We ran PBE0-D3(BJ)/SMD//B3LYP-D4 on the aqueous cleavage of the Si-N bond of Si(NHSiH3)(NH2)2-NHSiH3 (a cluster model of silicon nitride) by water (3 further explicit waters, in pure water, associative path) (remark: this method missed its lab check) and found that its relative Gibbs energy of intermediate 3 (adduct, 25 °C, separated reactants = 0) is 35.8 kJ/mol.
We ran PBE0-D3(BJ)/SMD//B3LYP-D4 on the joint attack of HF and H₃O⁺ on Si(OH)₃-OGa(OH)₂(H₂O) (a cluster representing gallium silicate) that breaks the Si–O bond in water (3 further explicit waters, etchant at 1 mol/L, its parts already together, associative path) (remark: this method missed its lab check; includes the metal's uptake of water; the metal may hold too few waters; forms with a further bridge, which can be much lower, were left out) and found that its relative Gibbs energy of intermediate 3 (adduct, 25 °C, separated reactants = 0) is -2.8 kJ/mol, its fourth transition-state free energy with respect to infinitely separated reactants (hydrogen transfer, 25 °C) is -1.0 kJ/mol, its free energy ΔG of the fourth reaction intermediate referenced to infinitely separated reactants (adduct, 25 °C) is -24.4 kJ/mol, its Gibbs energy at 25 °C of the fifth transition state, in which the silicon–oxygen bond breaks, measured from the separate reactants is 4.4 kJ/mol and its free energy of the product complex with respect to the isolated reactants at 25 °C is -29.8 kJ/mol.
When the water-induced splitting of the Si–N linkage of SiF₃-N(SiH₃)₂ (a molecular model of silicon nitride) in aqueous media (2 further explicit waters, in pure water, associative path) is calculated with ωB97M-V/SMD//B3LYP-D4 (remark: this method missed its lab check), the relative Gibbs energy of intermediate 3 (adduct, 25 °C, separated reactants = 0) is 14.8 kJ/mol, the free energy of TS4 (2 hydrogen transfers) relative to the isolated reactants at 25 °C is 39.0 kJ/mol, the free energy ΔG of the fourth reaction intermediate referenced to infinitely separated reactants (adduct, 25 °C) is 6.2 kJ/mol, the Gibbs energy at 25 °C of the fifth transition state, in which the silicon–nitrogen bond breaks, measured from the separate reactants is 9.8 kJ/mol and the free energy of the product complex with respect to the isolated reactants at 25 °C is -17.8 kJ/mol.
We ran r2SCAN-D4/SMD//B3LYP-D4 on the aqueous cleavage of the Si-O bond of SiF3-OAl(OH)3⁻ (a cluster model of a silicate of Al) by water (3 further explicit waters, in pure water, associative path) (remark: this method missed its lab check; includes the metal's uptake of water; the metal may hold too few waters; forms with a further bridge, which can be much lower, were left out) and found that its relative Gibbs energy of intermediate 3 (adduct, 25 °C, separated reactants = 0) is 2.0 kJ/mol, its G(TS4) − G(separated reactants) for Si–O bond formation at 25 °C is 25.7 kJ/mol, its free energy ΔG of the fourth reaction intermediate referenced to infinitely separated reactants (adduct, 25 °C) is 19.3 kJ/mol, its relative Gibbs energy of intermediate 5 (adduct, 25 °C, separated reactants = 0) is 25.8 kJ/mol, its relative free energy of TS6 (Si-O scission, 25 °C, isolated reactants = 0) is 41.5 kJ/mol and its free energy of the product complex with respect to the isolated reactants at 25 °C is 5.7 kJ/mol.